Calculated properties

TlRbH2Cl4 [I422] by r2SCAN+rVV10 -> conduction-band density-of-states effective mass 1.1 mₑ, effective density of states for electrons at T = 300 K 2.8e+19 cm^-3, energy offset of the second conduction band from the first 0.81 eV, valence-band hole effective mass 0.82 mₑ, hole DOS mass mdh 0.81 mₑ, hole effective density of states (Nv) at 300 K 1.8e+19 cm^-3
TiCr2FeO6 [P1] by r2SCAN+U -> conduction-band density-of-states effective mass 7.0 mₑ, effective density of states for electrons at T = 300 K 4.7e+20 cm^-3, energy distance to the next-lowest conduction band with the same spin orientation 0.02 eV, separation between Ec↑ and Ec↓ 0.04 eV, valence-band hole effective mass 23 mₑ, hole DOS mass mdh 15 mₑ
TiTlLi3S4 [P-43m] by r2SCAN+rVV10 -> conduction-band density-of-states effective mass 5.0 mₑ, effective density of states for electrons at T = 300 K 2.8e+20 cm^-3, energy offset of the second conduction band from the first 0.25 eV, valence-band hole effective mass 4.6 mₑ, hole DOS mass mdh 16 mₑ, hole effective density of states (Nv) at 300 K 1.6e+21 cm^-3
Bi4Ba8O17 [Cm] by r2SCAN -> conduction-band density-of-states effective mass 2.3 mₑ, effective density of states for electrons at T = 300 K 8.6e+19 cm^-3, energy offset of the second conduction band from the first 0.66 eV, valence-band hole effective mass 1.4 mₑ, hole DOS mass mdh 1.6 mₑ, hole effective density of states (Nv) at 300 K 5.2e+19 cm^-3